amorphous SiO2 surface with an OH density of 4.1 nm⁻², N,N-dimethylaniline adsorbed, 1.45 nm² supercell by transition-state theory on rev-vdW-DF2//r2SCAN+rVV10 (remark: not checked against measurements; one patch of a glass that a learned potential made; the slab has a lower form) -> Arrhenius activation energy of molecular desorption (250 °C) 0.90 eV, log10 of the rate constant of molecular desorption in s⁻¹ (150 °C) 6.9, log10 of the rate constant of molecular desorption in s⁻¹ (250 °C) 8.9, log10 of the rate constant of molecular desorption in s⁻¹ (350 °C) 10.3, log10 of the rate constant of molecular desorption in s⁻¹ (450 °C) 11.3